Calculated properties

the gas-phase reaction Sc(Me-amd)3 → Sc(CH3NC(CH3)NCH2)(Me-amd) + HMe-amd, HMe-amd: N,N'-dimethylacetamidine, Me-amd: N,N'-dimethylacetamidinate | optB88-vdW//PBE0-D3(BJ) (remark: the same calculation in ωB97M-V missed its lab check on main-group barriers; the saddle lies below the separated products; a bond opens before this saddle, over an unknown barrier) | activation enthalpy of an individual reaction step at 298 K: 173.4 kJ mol⁻¹
gas-phase reaction SiH3(NHEt) → SiH4 + HN=CHMe | ωB97M-V//PBE0-D3(BJ) (remark: not checked against measurements) | single-step barrier height in enthalpy at 298 K: 314.2 kJ mol⁻¹ | Gibbs free energy of activation at 298 K and 1 bar (one step): 319 kJ mol⁻¹ | Gibbs free energy of activation at 500 K and 1 bar (one step): 321 kJ mol⁻¹ | Gibbs free energy of activation at 700 K and 1 bar (one step): 324 kJ mol⁻¹
the gas-phase reaction As(OEt)3 → As(OH)(OEt)2 + C2H4 | CCSD(T)//PBE0-D3(BJ) (remark: not checked against measurements) | single-step barrier height in enthalpy at 298 K: 250.1 kJ mol⁻¹
gas-phase reaction P(NMe2)3 + NH3 → P(NH2)(NMe2)2 + HNMe2 | PBE0-D3(BJ) (remark: not checked against measurements; the barrier from the reactants' complex may be much higher) | ΔH^‡ at 298 K for one step, referenced to isolated reactants: 177.3 kJ mol⁻¹ | Eyring activation entropy of one step at 298 K and 1 bar, with separated reactants as reference: -168 J/(mol K)
gas-phase reaction SiH2F2 → SiHF + HF | PBE0-D3(BJ) (remark: the same calculation in ωB97M-V missed its lab check on main-group barriers) | activation enthalpy of an individual reaction step at 298 K: 357.6 kJ mol⁻¹ | entropy of activation at 298 K and 1 bar for a single step: 20 J/(mol K)
gas-phase abstraction Ru(EtCp)2 + CH3 → Ru(cyclo[C(CHCH3)CHCHCHCH])(EtCp) + CH4 | PBE0-D3(BJ)//ωB97X-D3(BJ) (remark: the same calculation in ωB97M-V missed its lab check on activation energies) | Δ‡H at 298 K (doublet PES, referenced to separated reactants): 25.3 kJ mol⁻¹
gas-phase reaction Co(MeCp)(cod) + H2 → CoH(cod) + MeCpH, cod: 1,5-cyclooctadiene | r2SCAN-D4//PBE0-D3(BJ) (remark: not checked against measurements; the saddle lies below the separated products; the products need a change of spin; oxidative addition wasn't searched) | ΔH^‡ at 298 K for one step, referenced to isolated reactants: 209.4 kJ mol⁻¹
gas-phase reaction Sn(tBu)(NMe2)3 → SnH(tBu)(NMe2)2 + MeN=CH2 | ωB97M(2)//PBE0-D3(BJ) (remark: not checked against measurements) | single-step barrier height in enthalpy at 298 K: 233.5 kJ mol⁻¹
gas-phase formation of Si(CH₂CH₃)(CH₃)₃ and ZnH(C₂H₅) from SiH(CH₃)₃ and Zn(C₂H₅)₂ via ligand exchange | r2SCAN-D4//ωB97X-D3(BJ) (remark: not checked against measurements) | ΔH‡ (298 K, singlet path, vs. separated reactants): 125.8 kJ mol⁻¹
gas-phase silylation MoH2Cp2 + SiH4 → MoH(SiH3)Cp2 + H2 | PBE0-D3(BJ)//ωB97X-D3(BJ) (remark: not checked against measurements) | ΔH‡ (298 K, singlet path, vs. separated reactants): 174.7 kJ mol⁻¹
gas-phase reaction SiCl(CH3)3 + SiH(NH2)3 → SiH(CH3)3 + SiCl(NH2)3, second reactant: a molecular model of a hydride on nitride; surface modeled: silicon nitride | r2SCAN-D4//ωB97X-D3(BJ) (remark: not checked against measurements) | ΔH‡ (298 K, singlet path, vs. separated reactants): 133.4 kJ mol⁻¹
gas-phase reaction SiCl(CH3)3 + C6H5OH → Si(CH3)3(OC6H5) + HCl, second reactant: a molecular model of a phenolic hydroxyl; surface modeled: an oxidised carbon mask, or a resist | r2SCAN-D4//ωB97X-D3(BJ) (remark: not checked against measurements) | ΔH‡ (298 K, singlet path, vs. separated reactants): 106.9 kJ mol⁻¹
the gas-phase reaction La(OiPr)3 + NH3 → La(NH2)(OiPr)2 + iPrOH | CCSD(T)//PBE0-D3(BJ) (remark: not checked against measurements; the saddle lies below the separated products; the reactants first form a complex; the barrier from the reactants' complex may be much higher) | ΔH^‡ at 298 K for one step, referenced to isolated reactants: -9.4 kJ mol⁻¹
gas-phase reaction Hf(CH3)2Cp2 + Si(OH)(OSiH3)3 → Hf(CH3)Cp2(OH) + Si(CH3)(OSiH3)3, second reactant: a molecular model of a lone silanol; surface modeled: silica | ωB97M-V//ωB97X-D3(BJ) (remark: not checked against measurements) | ΔH‡ (298 K, singlet path, vs. separated reactants): 46.7 kJ mol⁻¹
gas-phase abstraction reaction of TaF₅ with CH₃ to give TaF₄ and CH₃F | CCSD(T)//ωB97X-D3(BJ) (remark: the same calculation in ωB97M-V missed its lab check on activation energies; strong spin-orbit coupling is left out; its basis overbinds saddles with such heavy atoms, so the barrier is probably too low) | Δ‡H at 298 K (doublet PES, referenced to separated reactants): 168.3 kJ mol⁻¹
gas-phase reaction HfCpCl3 + Si(OCH3)(OSiH3)3 → Hf(CH3O)Cl3 + Si(OSiH3)3(cyclo[CHCHCHCHCH]), second reactant: a molecular model of a methoxy group; surface modeled: silica | ωB97M-V//ωB97X-D3(BJ) (remark: not checked against measurements; another of the model's groups binds in the highest saddle, which may lie too low) | ΔH‡ (298 K, singlet path, vs. separated reactants): 144.5 kJ mol⁻¹
gas-phase reaction Al(acac)3 + NH3 → Al(NH2)(acac)2 + Hacac, acac: acetylacetonato | ωB97M(2)//ωB97M-V (remark: not checked against measurements; the barrier from the reactants' complex may be much higher) | ΔH^‡ at 298 K for one step, referenced to isolated reactants: 134.2 kJ mol⁻¹
the gas-phase reaction Ti(iPr)(NMe2)3 → TiH(NMe2)3 + propene | ωB97M-V//PBE0-D3(BJ) (remark: not checked against measurements) | single-step barrier height in enthalpy at 298 K: 146.6 kJ mol⁻¹ | Gibbs free energy of activation at 298 K and 1 bar (one step): 151 kJ mol⁻¹ | Gibbs free energy of activation at 500 K and 1 bar (one step): 153 kJ mol⁻¹ | Gibbs free energy of activation at 700 K and 1 bar (one step): 156 kJ mol⁻¹
the gas-phase protolysis MoCl4 + CH3CH(CH3)OH → Mo(CH3CH(CH3)O)Cl3 + HCl | PBE0-D3(BJ)//ωB97X-D3(BJ) (remark: the same calculation in ωB97M-V missed its lab check on activation energies; the saddle lies below the separated products) | enthalpy barrier at 298 K with respect to the free reactants on the triplet potential energy surface: -15.4 kJ mol⁻¹
the gas-phase protolysis MoO2Cl2 + (CH3)3CNH2 → MoO2((CH3)3CNH)Cl + HCl | ωB97M-V//ωB97X-D3(BJ) (remark: this method missed its lab check on activation energies) | ΔH‡ (298 K, singlet path, vs. separated reactants): 36.8 kJ mol⁻¹
gas-phase silylation reaction HfCl₄ + SiH₄ → Hf(SiH₃)Cl₃ + HCl | CCSD(T)//ωB97X-D3(BJ) (remark: not checked against measurements; its basis overbinds saddles with such heavy atoms, so the barrier is probably too low) | ΔH‡ (298 K, singlet path, vs. separated reactants): 204.8 kJ mol⁻¹
the gas-phase abstraction Ru(cymene)(chd) + H → Ru(cyclo[C(CH(CH3)2)CHCHC(CH2)CHCH])(chd) + H2, chd: 1,3-cyclohexadiene, cymene: p-cymene | r2SCAN-D4//ωB97X-D3(BJ) (remark: the same calculation in ωB97M-V missed its lab check on activation energies) | Δ‡H at 298 K (doublet PES, referenced to separated reactants): -9.6 kJ mol⁻¹
protolytic elimination of C₂H₆ from Al(C₂H₅)₃ + HI to form Al(C₂H₅)₂I in the gas phase | ωB97M-V//ωB97X-D3(BJ) (remark: this method missed its lab check on activation energies) | ΔH‡ (298 K, singlet path, vs. separated reactants): -3.9 kJ mol⁻¹
the gas-phase reaction Se(NMe2)2 + H2O → Se(NMe2)(OH) + HNMe2 | ωB97M-V (remark: not checked against measurements; the barrier from the reactants' complex may be much higher) | ΔH^‡ at 298 K for one step, referenced to isolated reactants: 154.4 kJ mol⁻¹ | single-step Gibbs energy of the transition state relative to separated reactants at 298 K and 1 bar: 195 kJ mol⁻¹ | single-step Gibbs energy of the transition state relative to separated reactants at 500 K and 1 bar: 223 kJ mol⁻¹ | single-step Gibbs energy of the transition state relative to separated reactants at 700 K and 1 bar: 252 kJ mol⁻¹ | Eyring activation entropy of one step at 298 K and 1 bar, with separated reactants as reference: -135 J/(mol K)